Crystal	Case	Theory	Remark	Result
α-cristobalite SiO2(101) with 4.9 OCH3 per nm²	reaction Ru(tmm)(CO)3 → Ru(tmm)(CO)2* + CO (Ru(tmm)(CO)3 = tricarbonyl(trimethylenemethane)ruthenium), 1.63 nm² cell	r2SCAN+rVV10	-	Ru-O distance at the transition state (a bond that the reaction forms) 2.70 Å; Ru-C distance at the transition state (a bond that the reaction breaks) 2.72 Å; lower bound on the transition state's imaginary frequency 110 cm-1; zero-point correction to the transition-state energy (relative to the separated reactants) -0.03 eV
clean a-HfO₂ surface	reaction Ru(EtCp)2 → Ru(EtCp)* + EtCp* (Ru(EtCp)2 = bis(ethylcyclopentadienyl)ruthenium), lateral cell area: 1.19 nm²	r2SCAN+rVV10	one patch of a glass that a learned potential made	Ru-O distance at the transition state (a bond that the reaction forms) 3.02 Å; C-Hf distance at the transition state (a bond that the reaction forms) 2.63 Å; Ru-C distance at the transition state (a bond that the reaction breaks, shortest of 5) 2.18 Å; Ru-C distance at the transition state (a bond that the reaction breaks, longest of 5) 3.34 Å; lower bound on the transition state's imaginary frequency 97 cm-1; zero-point correction to the transition-state energy (relative to the separated reactants) -0.05 eV